{"compound": "free-standing (001) slab of polar orthorhombic (Pca21) ZrO2 with 6 cation layers", "system": "polar axis c, in-plane lattice relaxed, with areas as cut, with 1 × (OH⁻ added on the positive face and H⁺ added on the negative face) per 27 Å² cell", "method": "r2SCAN+rVV10", "remark": "not checked against measurements; rough, as the bare film leaves this phase", "H2O uptake energy of the bare film, normalised to the number of charge pairs placed on its faces (negative if favourable) [eV]": 0.512}
{"compound": "free-standing (001) slab of polar orthorhombic (Pca21) HfO2 with 6 cation layers", "system": "polar axis c, with 1 × (3 O replaced by 2 N) on each face per 26 Å² cell, faces named by its polarization as cut", "method": "r2SCAN on r2SCAN+rVV10 geometries", "remark": "not checked against measurements; the film left that phase as it relaxed, and what it became depends on the search; rough, as the bare film leaves this phase", "formation energy from the clean slab per 2 N substituted for 3 O (NH3 consumed, H2O released, negative if exothermic) [eV]": 5.772}
{"compound": "a free-standing (001) film of 8 cation layers cut from polar orthorhombic (Pca21) Hf0.5Zr0.5O2", "system": "polar axis c, Hf and Zr in alternate planes, with 2 H2O taken up on each face and 1 × (H⁺ taken off on the positive face and H⁺ added on the negative face) per 26 Å² cell", "method": "HSE06 on r2SCAN+rVV10 geometries", "remark": "not checked against measurements; rough, as the bare film leaves this phase", "ΔE_ads per cell for H2O on the clean film (negative for exothermic adsorption) [eV]": -5.165}
{"compound": "4-cation-layer free-standing (0001) slab of hexagonal wurtzite ZnO (P63mc)", "system": "2×2 in-plane cell, positive termination decorated with F⁻ and negative termination with H⁺, 2 of each per 36 Å²", "method": "LDA on r2SCAN+rVV10 geometries", "remark": "not checked against measurements; rough, as the bare film leaves this phase", "HF uptake energy of the bare film, normalised to the number of charge pairs placed on its faces (negative if favourable) [eV]": -1.700}
{"compound": "2-cation-layer free-standing (0001) slab of hexagonal wurtzite GaN (P63mc)", "system": "2×2 lateral cell of 35 Å², positive face decorated with OH⁻ and negative face with H⁺, 3 per face per cell", "method": "HSE06 on r2SCAN+rVV10 geometries", "remark": "not checked against measurements; rough, as the bare film leaves this phase", "H2O uptake energy of the bare film, normalised to the number of charge pairs placed on its faces (negative if favourable) [eV]": -1.481}